AgScP2S6 [P-31c] was studied in HSE06+D3, where its net magnetic moment equals 0.0 μB per atom.
Na3HoCl6 [P2_1/c, monoclinic] was studied in r2SCAN+rVV10 (remark: 4f moments left out), where its net magnetic moment equals 0.0 μB per atom.
AcPdSi [I4_1md, tetragonal] was studied in r²SCAN, where its net magnetic moment equals 0.0 μB per atom.
CsCl-type RhIn [Pm-3m, cubic] was studied in r2SCAN+rVV10, where its net magnetic moment equals 0.0 μB per atom.
Within GGA-PBE, C15 ThRu2 is found to have a net magnetic moment of 0.0 μB per atom.
Within r²SCAN, Na9(N3)Cl8 [C2/m] is found to have a net magnetic moment of 0.0 μB per atom.
Rb2LiYCl6 [I4/m, tetragonal] was studied in r2SCAN+rVV10, where its net magnetic moment equals 0.0 μB per atom.
L12 ZrIr3 was studied in r²SCAN, where its net magnetic moment equals 0.0 μB per atom.
BaScSb [I4/mmm] was studied in r2SCAN+rVV10, where its net magnetic moment equals 0.3 μB per atom.
NaTa(BO3)2 [R-3] was studied in r²SCAN, where its net magnetic moment equals 0.0 μB per atom.
SrTaSbO6 [P312] was studied in GGA-PBE, where its net magnetic moment equals 0.0 μB per atom.
Within r²SCAN, TmCuPb [F-43m, cubic] (remark: 4f moments left out) is found to have a net magnetic moment of 0.0 μB per atom.
Within GGA-PBEsol, LaZrBi [I4/mmm] (remark: the magnetic order is undecided) is found to have a net magnetic moment of 0.1 μB per atom.
Within r²SCAN, SrCdP2O7 [P2_1/c, monoclinic] is found to have a net magnetic moment of 0.0 μB per atom.
Within r²SCAN, Si(SeO3)2 [Pa-3, cubic] is found to have a net magnetic moment of 0.0 μB per atom.
Within r²SCAN, Sr3Be4N4Te [I4/mcm, tetragonal] is found to have a net magnetic moment of 0.0 μB per atom.
Sr4CdRe2O12 [R-3, rhombohedral] was studied in r²SCAN, where its net magnetic moment equals 0.0 μB per atom.
Within r²SCAN, La2RuSiAs [P4/nmm, tetragonal] (remark: the magnetic order is undecided) is found to have a net magnetic moment of 0.1 μB per atom.
Sr2Mo2Ni15 [R-3m, rhombohedral] was studied in r²SCAN, where its net magnetic moment equals 0.3 μB per atom.
Within r²SCAN, calcium magnesium silicide [I4/mmm, tetragonal] is found to have a net magnetic moment of 0.0 μB per atom.
BaSi2P2ON6 [Pmn2_1, orthorhombic] was studied in r²SCAN, where its net magnetic moment equals 0.0 μB per atom.
Within r²SCAN, BaHf(BO3)2 [R-3c] is found to have a net magnetic moment of 0.0 μB per atom.
Within r²SCAN, LuHfCu4 [P4/mmm] (remark: the magnetic order is undecided) is found to have a net magnetic moment of 0.0 μB per atom.
PtIn [Immm, orthorhombic] was studied in r²SCAN, where its net magnetic moment equals 0.0 μB per atom.